Simulation summary

HISS gives Ti3MnPd4 (P4/mmm) a density of states within about 0.2 eV of the Fermi energy of 0.417 states/eV per atom.
DFT-HSE06 predicts that Nb substituting for Hf in a sheet of HfS2 (1 in 16) (remark: doubtful) has a theoretical largest energy gap near the Fermi level of 0.820 eV and a theoretical energy separation between the highest filled and lowest empty states of 0.820 eV.
r²SCAN+D3(BJ) predicts that the neutral W vacancy (site 1 of 2) in W$_3$TaS$_8$ (Imm2) (24 atoms per supercell, pure elements as reference) has an E$_f$ of 6.2 eV.
DFT-PBEsol predicts that Co$_3$WTa (Cc) has an enthalpy of formation of -0.1 eV per atom.
HSE12s predicts that AuRbS$_2$ (P4/mbm) has a theoretical bandgap energy of 2.3 eV.
DFT-PBEsol predicts that the neutral Zr vacancy in MoTa$_2$Zr$_2$C$_5$ (C2/m) (supercell size: 30 atoms) has a density of states within about 0.4 eV of the Fermi energy of 0.289 states/eV per atom.
DFT-r2SCAN predicts that Zr at the Ta position (site 1 of 2) in Ir$_3$Ta (R$\bar{3}$m) (substituted fraction x = 1/12) has a length of lattice vector a of 5.539 Å, a lattice constant c of 20.15 Å, an average of the 12 shortest interatomic distances from the doping site of 2.795 Å and a change in cell volume per atom of 0.388 %.
rev-vdW-DF2 gives S at the N position (next to 4 Sc and 1 Y) in Sc$_2$YN$_3$ (Cmcm) (substituted fraction x = 1/18) (remark: doubtful: it includes the strain energy of another functional's geometry) a substitution energy of 0.9 eV.
DFT-r2SCAN gives the neutral In vacancy (next to 6 In and 8 Pd) in In$_4$Pd$_5$Hf (P4/mmm) (supercell size: 40 atoms) a density of states within about 0.4 eV of the Fermi energy of 0.398 states/eV per atom.
rVV10 gives Hf$_4$C$_2$AsSe (P$\bar{6}$m2) a density of states within about 0.2 eV of the Fermi energy of 0.334 states/eV per atom.
DFT (LDA) gives a (110)-oriented WHfO$_4$ surface (I4$_1$md) (film thickness 9.6 Å) (remark: doubtful: it includes the strain energy of another functional's geometry) a γ$_{surf}$ of 1.7 J m-2.
DFT-PBEsol predicts that a (110)-oriented cubic dimagnesium germanide surface (film thickness 11.2 Å) has a conduction band minimum below the vacuum level of 3.8 eV.
DFT-PBEsol predicts that a (010)-oriented Ga$_2$IrZr surface (Cmcm) (film thickness 9.7 Å) has a work function φ of 3.9 eV.
r²SCAN+rVV10 gives a (100)-oriented perovskite CrInO$_3$ surface (film thickness 10.7 Å) (remark: not the ground state) an ionization potential (IP) of 5.2 eV.
DFT-PBEsol gives a (11$\bar{2}$0)-oriented Al$_2$AgPtTi$_2$ surface (P$\bar{6}$m2) (film thickness 4.4 Å) a density of states within about 0.2 eV of the Fermi energy of 1.423 states/eV per atom.
MACE-MPA-0 (machine-learned potential) predicts that cubic antiperovskite SnSr$_3$O has an arithmetic mean of the Voigt and Reuss shear moduli of 36.87 GPa, a polycrystalline Young's modulus (Hill) of 87.45 GPa, an elastic modulus C$_{11}$ of 87.52 GPa, an elastic modulus C$_{12}$ of 25.88 GPa, an elastic modulus C$_{44}$ of 41.56 GPa and a ν$_H$ of 0.186.
N12 gives Si$_3$GeS$_4$Se$_4$ (P1) (remark: doubtful) an orientationally averaged effective hole mass (harmonic average) of 1.966 mₑ.
DFT-PBEsol predicts that a (010)-oriented ordered Zr$_{0.5}$Ti$_{1.5}$N surface (Amm2) (film thickness 13.9 Å) has a density of states within about 0.2 eV of the Fermi energy of 0.711 states/eV per atom.
WC predicts that the (110) surface of Rh2AgZn3 (P4/mmm) (8.6 Å film) has a work function φ of 4.6 eV.
DFT-HSE06 gives Ba$_4$Zn$_2$As$_2$BiSb (Pm) a ρ of 5.361 g/cm^3, a mean nearest-neighbour (NN) spacing of 2.773 Å, a length of lattice vector a of 7.970 Å, a cell parameter along the b axis of 4.669 Å, a lattice constant c of 10.09 Å and a conventional unit-cell parameter β of 106.7 °.
PET-OMat-S (machine-learned potential) predicts that the (11-20) surface of Hf3TiAs4 (P3m1) (9.3 Å film) has a γ$_{surf}$ of 1.3 J m-2.
SG4 predicts that a (110)-oriented Al$_5$AgCo$_4$ surface (P4/mmm) (film thickness 8.0 Å) has a work function φ of 4.8 eV.
DFT-HSE06 gives the neutral Sb vacancy (site 1 of 6) in AlGa$_6$AsSb$_6$ (R3m) (42 atoms per supercell, pure elements as reference) (remark: doubtful: it includes the strain energy of another functional's geometry) an E$_f$ of 3.4 eV.
PET-MAD-S 1.6 (machine-learned potential) gives the neutral Zn vacancy (site 2 of 3) in AlZn$_4$Pd$_3$La$_2$ (P$\bar{4}$m2) (30 atoms per supercell, pure elements as reference) an E$_f$ of 1.2 eV.
DFT-HSE06 gives a (11$\bar{2}$0)-oriented RuLiRbF$_6$ surface (P312) (film thickness 7.9 Å) a net magnetization of 0.4 μB per atom.
GAM gives a (110)-oriented Ni$_3$Cs$_2$S$_4$ surface (Fmmm) (film thickness 10.1 Å) a largest on-site spin moment of 0.596 μ_B.
rVV10 predicts that a sheet of Nb5Se2 (I4/mmm) (2 layers) has a cleaving energy of 0.6 J m-2.
HSEsol gives a (001)-oriented In$_2$Ag$_3$Au$_4$ surface (C2/m) (film thickness 8.4 Å) a work function φ of 4.4 eV.
DFT-PBEsol gives the (110) surface of CaLaZn (I4mm) (12.7 Å film) a density of states within about 0.2 eV of the Fermi energy of 1.037 states/eV per atom.
DFT-HSE06 predicts that Pb at the Ge position in Zn$_2$Rh$_4$TiGe (P4/mmm) (substituted fraction x = 1/4) has a density of states within about 0.4 eV of the Fermi energy of 0.245 states/eV per atom.
DFT-r2SCAN gives Ge$_2$C (I4$_1$/amd) a density of states within about 0.2 eV of the Fermi energy of 0.095 states/eV per atom.
PBEsol+DMFT predicts that Al$_2$Mn$_2$YC (P4/mmm) has a maximum long-time d-shell magnetic moment in the paramagnetic phase of 1.015 μ_B and a largest instantaneous d-shell moment m$_{inst}$ of 2.142 μ_B.